PBEsol on HSE06 geometries run on diamond cubic Si, C–C complex (C(i)–C(Si)), charge -1, spin 1/2, about C2v symmetry, nucleus: Si with 4 Si at 2.34 to 2.35 Å, 4.43 Å from the atom with the most spin, mean of 4 alike (remark: the isotropic part lacks core polarization) finished: isotropic ²⁹Si hyperfine coupling a = -4.86 MHz, axial ²⁹Si hyperfine coupling b (A∥ = a + 2b) = -1.39 MHz
r²SCAN on HSE06 geometries run on beta-Si3N4, vacancy–Ge complex (VN–GeSi), charge -2, spin 1/2, on the N site with 3 Si at a mean 1.74 Å, about Cs symmetry, nucleus: Si with 3 N at 1.75 to 1.80 Å and 1 Ge at 2.43 Å, 2.43 Å from the atom with the most spin, mean of 2 alike (remark: the isotropic part lacks core polarization) finished: isotropic ²⁹Si hyperfine coupling a = -158 MHz, axial ²⁹Si hyperfine coupling b (A∥ = a + 2b) = -11.0 MHz
r²SCAN on HSE06 geometries run on low quartz (SiO2), F–As complex (FO–AsSi), charge +1, spin 1/2, about C1 symmetry, nucleus: Si with 4 O at 1.59 to 1.67 Å, 3.02 Å from the atom with the most spin (remark: this charge is never the stable one; the isotropic part lacks core polarization) finished: isotropic ²⁹Si hyperfine coupling a = 5.88 MHz, axial ²⁹Si hyperfine coupling b (A∥ = a + 2b) = 0.29 MHz
r²SCAN on HSE06 geometries run on 4H-SiC in P63mc, vacancy of Si, 4H polytype, charge -2, spin 1, on the quasi-cubic site of Si, about Cs symmetry, nucleus: Si with 4 C at 1.82 to 1.90 Å, 3.69 Å from the atom with the most spin, mean of 2 alike (remark: not fully relaxed; the isotropic part lacks core polarization) finished: isotropic ²⁹Si hyperfine coupling a = 12.5 MHz, axial ²⁹Si hyperfine coupling b (A∥ = a + 2b) = 0.17 MHz
r²SCAN on HSE06 geometries run on hafnon (HfSiO4), silicon–oxygen divacancy (VSi–VO), charge -1, spin 1/2, about C1 symmetry, nucleus: Si with 4 O at 1.62 to 1.63 Å, 3.74 Å from the atom with the most spin (remark: this charge is never the stable one; the isotropic part lacks core polarization) finished: isotropic ²⁹Si hyperfine coupling a = -27.4 MHz, axial ²⁹Si hyperfine coupling b (A∥ = a + 2b) = -2.96 MHz
r²SCAN on HSE06 geometries run on sinoite (Si2N2O), H–H complex (H(i)–H(i)), charge +1, spin 1/2, about C1 symmetry, nucleus: Si with 1 O at 1.62 Å and 3 N at 1.72 to 1.73 Å, 2.72 Å from the atom with the most spin (remark: this charge is never the stable one; the isotropic part lacks core polarization) finished: isotropic ²⁹Si hyperfine coupling a = -1.31 MHz, axial ²⁹Si hyperfine coupling b (A∥ = a + 2b) = -0.63 MHz